formula  space group  system  method  remark  nearest-neighbor Zn-N distance (charge state +1) [Å]  displacement of Zn from the lattice site in charge state +1 [Å]
ScAl7N8  Cm  zinc at the aluminum position (Zn_Al), ordered alloy, Wyckoff position 2a, coordinated by 4 N at an average distance of 1.91 Å  DD-RSH-CAM  this charge state isn't settled  2.01  0.16